Relaxed structures from a DFT study of the reaction CH3* → CH2* + H* on Rh(211) precovered with 7.5 CH3 per nm²

They can include metastable forms and reference structures, such as a clean host or a free molecule. Learned potentials proposed many of the starting structures, and made any amorphous part.

A slab (C8H24Rh72), relaxed in rev-vdW-DF2 with the first 36 atoms held:
104
Lattice="10.4379 0 0 -2.0876 10.227 0 0 0 25" pbc="T T F"
Rh 9.394 0.852 6
Rh 7.307 2.557 6
Rh 5.219 4.261 6
Rh 3.131 5.966 6
Rh 1.044 7.67 6
Rh -1.044 9.375 6
Rh 3.479 0 6.778
Rh 1.392 1.704 6.778
Rh -0.696 3.409 6.778
Rh 7.654 5.114 6.778
Rh 5.567 6.818 6.778
Rh 3.479 8.523 6.778
Rh 5.915 0.852 7.556
Rh 3.827 2.557 7.556
Rh 1.74 4.261 7.556
Rh -0.348 5.966 7.556
Rh 8.002 7.67 7.556
Rh 5.915 9.375 7.556
Rh 0 0 8.334
Rh 8.35 1.704 8.334
Rh 6.263 3.409 8.334
Rh 4.175 5.114 8.334
Rh 2.088 6.818 8.334
Rh 0 8.523 8.334
Rh 2.436 0.852 9.112
Rh 0.348 2.557 9.112
Rh 8.698 4.261 9.112
Rh 6.611 5.966 9.112
Rh 4.523 7.67 9.112
Rh 2.436 9.375 9.112
Rh 6.959 0 9.89
Rh 4.871 1.704 9.89
Rh 2.783 3.409 9.89
Rh 0.696 5.114 9.89
Rh -1.392 6.818 9.89
Rh 6.959 8.523 9.89
Rh 3.125 5.964 10.649
Rh -1.053 9.37 10.644
Rh 9.389 0.855 10.651
Rh 7.302 2.544 10.66
Rh 5.213 4.25 10.651
Rh 1.045 7.66 10.652
Rh 1.367 1.697 11.421
Rh 9.724 3.383 11.443
Rh 7.657 5.095 11.41
Rh 5.551 6.8 11.419
Rh 1.385 10.205 11.404
Rh 3.461 8.498 11.452
Rh 5.92 0.854 12.209
Rh 3.832 2.559 12.185
Rh 1.737 4.269 12.186
Rh -0.354 5.96 12.203
Rh 8.004 7.672 12.179
Rh 5.914 9.376 12.182
Rh 8.341 1.685 13.032
Rh 6.261 3.401 12.997
Rh 4.17 5.107 13.01
Rh 2.074 6.796 13.032
Rh 0.006 8.528 12.999
Rh 8.343 10.224 13.009
Rh 2.393 0.84 13.654
Rh 6.593 5.935 13.674
Rh 2.447 9.348 13.741
Rh 0.347 2.534 13.834
Rh 8.662 4.246 13.814
Rh 4.53 7.627 13.823
Rh 2.799 3.369 14.442
Rh -1.378 6.824 14.424
Rh 6.983 8.459 14.444
Rh 4.84 1.621 14.498
Rh 0.675 5.081 14.474
Rh 4.915 10.183 14.47
H 1.926 9.173 15.673
C 4.08 0.069 15.838
C 7.915 4.09 15.767
H 3.534 6.254 15.83
C 4.222 7.105 15.822
H 0.477 0.918 15.944
C 0.288 1.998 15.857
H 7.592 3.048 15.886
H 7.056 4.758 15.957
H 5.123 2.703 16.14
C 4.137 3.265 16.063
H 3.068 0.363 16.16
H 9.718 2.237 16.214
H 4.445 4.314 16.182
C 8.12 7.995 16.166
H 5.178 6.827 16.292
H 8.894 7.171 16.344
C 7.562 0.233 16.439
H 1.033 2.556 16.444
C 1.017 5.609 16.437
H 3.776 7.951 16.363
H 8.646 0.362 16.548
H 8.726 4.331 16.468
H 1.147 6.697 16.531
H 8.599 8.928 16.499
H 4.798 0.187 16.662
H 7.049 1.139 16.797
H 1.922 5.096 16.795
H 7.293 7.706 16.836
H 3.52 2.914 16.907
H 0.144 5.27 17.017
H 5.134 9.581 17.008
